| crystal | system | functional | remark | result |
|---|---|---|---|---|
| ZnEt2 adsorbed on bare NiO(100) | coverage 0.73 per nm², intact | r2SCAN+rVV10 | no Hubbard U | net Bader charge of the adsorbate 0.06 e; change in vacuum level on adsorption -0.07 eV; adsorbate spin magnetic moment from Hirshfeld partitioning (absolute value) 0.01 μ_B |
| fluorinated monoclinic HfO2(-111), with 18.3 F per nm² | surface Hf atom (bonded to 3 O and 4 F, and to F of the adsorbate; 2.2 Å below the adsorbate-free surface's top heavy atom) beside intact adsorbed WF6, coverage 0.76 per nm² | r2SCAN+rVV10 | the surface is metastable, as it has a lower form; a bond of the surface opens | shortest Hf-O bond distance 1.96 Å; length of the longest hafnium–oxygen bond 2.25 Å; shortest Hf-F bond distance 2.04 Å; length of the longest hafnium–fluorine bond 2.37 Å; distance from surface Hf to the bonded F atom of the adsorbate 2.40 Å |